Formula; Symmetry; Case; Functional; Result
InAl₃P₃As; P3m1; -; GFN1-xTB (tight binding); V/N 22.7 Å3/atom
MnCo₄Pd₄; I4/mmm; -; WC; net magnetization 1.33 Bohr magnetons per atom
cubic perovskite potassium cadmium fluoride; -; keeping the RbCdF₃ lattice; r2SCAN+rVV10; average electron effective mass 0.46 m₀
cobalt sesquiselenide; P2₁/m; +1% [001] uniaxial strain; PBEsol+DMFT; "largest persistent d-electron local moment in the paramagnet 0.155 Bohr magnetons; largest unscreened (instantaneous) d-shell local moment 1.368 Bohr magnetons; ratio of the quasiparticle effective mass to the band mass 1.272"